Computed values

With HSE06 ΔSCF on r²SCAN+rVV10 geometries, we obtain for a surface Zn atom (bonded to 2 O and F, and to 2 F of the adsorbate; 2.5 Å below the adsorbate-free surface's top heavy atom) beside reacted NF3 (split into NO (with O from the slab, with no bond to the surface) and 3 × F (on Zn)) on fluorinated wurtzite ZnO(10-10), with 11.9 F per nm² (coverage 0.75 per nm²) (remark: its lab check passed, but had no case like this; the surface is metastable, as it has a lower form; other products may be lower) a ΔEB(Zn 2p3/2) relative to the substrate line of 0.81 eV.